{"compound": "boron monoarsenide", "space_group": "F4̄3m", "system": "mode I cleavage on (111), cut between atomic planes 2.07 Å apart, with B outermost on one side and As on the other", "method": "r2SCAN meta-GGA", "remark": "not checked against measurements", "peak traction (in rigid separation) [GPa]": 31.8, "opening at the peak traction [Å]": 0.54}
{"compound": "monoclinic hafnium(IV) oxide", "system": "Lu(Hf)–Ta(Hf) complex, charge -1, spin 1/2, about C1 symmetry, nucleus: O with 3 Hf at 2.11 to 2.27 Å and 1 Ta at 2.20 Å, 2.2 Å from the atom with the most spin", "method": "r²SCAN on HSE06 geometries", "remark": "the sign means little, as η is near 1", "quadrupole coupling eQVzz/h of ¹⁷O [MHz]": 1.06}
{"compound": "monoclinic zirconium(IV) oxide", "space_group": "P2₁/c", "system": "Nb(Zr)–Oᵢ complex, charge 0, spin 1/2, about C1 symmetry, nucleus: Zr with 8 O at 2.05 to 2.38 Å, 2.19 Å from the atom with the most spin", "method": "HSE06 hybrid DFT", "remark": "this charge is never the stable one; the isotropic part is numerically unsure by about 3 MHz; the isotropic part lacks core polarization", "isotropic ⁹¹Zr hyperfine coupling a [MHz]": 12.3}
{"compound": "Mg diffusion along the Σ5(210)[001] STGB in fcc Cu", "method": "RPBE", "remark": "the same calculation in r2SCAN missed its lab check", "migration barrier of the pair of substitutional Mg and a vacancy on Cu sites (along [001]) [eV]": 1.13, "migration barrier of the pair of substitutional Mg and a vacancy on Cu sites (along [1-20]) [eV]": 1.13, "migration barrier of the Mg interstitial or interstitialcy (along [001]) [eV]": 1.25}
{"compound": "tetragonal (P4mm) PbZr₀.₅Ti₀.₅O₃(001) sandwiched between short-circuited Ir(001) electrodes", "system": "17 cation planes thick, ending in (Zr,Ti)O2, ordered alloy, fcc Ir strained to fit the film, abrupt single-domain model", "method": "r²SCAN+rVV10", "remark": "not checked against measurements; carriers spilled into the film in r2SCAN+rVV10, so barriers and fields reflect a pinned band edge, not the interface", "out-of-plane polarization in the film's middle as a share of the bulk's [%]": 90}
{"compound": "Si(100)-(2×1) passivated with one Br per dimer atom (two per dimer)", "system": "etch step (*Si)2SiBr2 + Br2(g) → (*Si)SiBr3 + *SiBr (Br2 breaking the Si-Si back bond; once the site has reacted with 1 Br2), 1.18 nm² cell", "method": "RPBE//r²SCAN+rVV10", "remark": "not checked against measurements; a ligand bridges two atoms, which the equation doesn't show; includes the strain of a crowded layer; one ligand starts as a bridge to another atom; other bonds change too", "reaction energy (from the separated reactants to the product) [eV]": 0.28}
{"compound": "electron-impact ion-pair formation from gas-phase Ru(allyl)Cl(CO) giving RuCl(CO)⁻ and allyl⁺, with the electron scattered", "method": "CCSD(T)//ωB97X-D3(BJ)", "remark": "not checked against measurements; some of this molecule's thresholds have a large triples correction", "thermochemical threshold energy at 0 K [eV]": 9.05}
{"compound": "adsorbate-free Nb(110) surface", "system": "ordered monolayer of the phosphonic acid C12H27O3P (R-PO(OH)2 → RPO3H* + ½ H2, R = dodecyl), 5.21 molecules per nm², 2 per cell", "method": "rev-vdW-DF2", "remark": "this kind of calculation missed its lab check; such changes were mostly too negative", "change in work function on coating [eV]": -2.38}